Calculated properties

At the DFT (r2SCAN) level, an antimony dopant on an aluminum site (12-fold site) in epsilon-Fe5Al8 (1 in every 16 substituted) (remark: doubtful: it includes the strain energy of another functional's geometry) shows a substitution energy of 2.41 eV.

According to DFT (r2SCAN), a bismuth dopant on a germanium site (site 4 of 5) in SnGe5SeTe5 in P1 (1 in every 10 substituted) (remark: doubtful: it includes the strain energy of another functional's geometry) has a substitution energy of 0.43 eV.

At the DFT (LDA) level, an indium dopant on an aluminum site in magnesium gallium aluminum nitride Mg3GaAlN4 in Cc (1 in every 4 substituted) (remark: doubtful: it includes the strain energy of another functional's geometry) shows a substitution energy of 3.98 eV.

At the r2SCAN+SOC level, a zirconium dopant on a tungsten site in W2Rh9Ga intermetallic in P4/mmm (1 in every 8 substituted) shows a substitution energy of -1.82 eV.

According to PET-OMat-S (machine-learned potential), a zinc dopant on an iron site in iron indium selenide FeIn2Se4 in I-42m (1 in every 5 substituted) has a substitution energy of -1.32 eV.

At the DFT (r2SCAN) level, Si substituting for Al in CaAl2Se4 in Cccm (1 in 12) shows a substitution energy of 3.01 eV.

At the DFT-PBEsol level, Bi substituting for Se (next to 1 Cd and 3 Zn) in CdZnSe2 in C2 (1 in 18) (remark: doubtful) shows a substitution energy of 2.73 eV.

At the SevenNet-0 (machine-learned potential) level, Ti substituting for Zr (11-fold site) in Hf2Zr7 in P-62m (1 in 21) shows a substitution energy of 0.01 eV.

According to optB88-vdW, Zn substituting for Pd (11-fold site) in NbPd5Al in P4/mmm (1 in 20) (remark: doubtful: it includes the strain energy of another functional's geometry) has a substitution energy of 1.59 eV.

At the hybrid DFT (HSE06) level, a magnesium dopant on a zinc site (next to 3 Pd) in Ba4PdCuZn2 intermetallic in P-6m2 (1 in every 8 substituted) shows a substitution energy of 0.32 eV.

At the DFT-PBEsol level, a sulfur dopant on a nitrogen site (site 3 of 3) in Ti2Nb2CN3 in P4mm (1 in every 12 substituted) shows a substitution energy of 3.20 eV.

According to GAM, a tellurium dopant on a phosphorus site in CdGeP2 chalcopyrite (1 in every 16 substituted) (remark: doubtful: it includes the strain energy of another functional's geometry) has a substitution energy of 1.07 eV.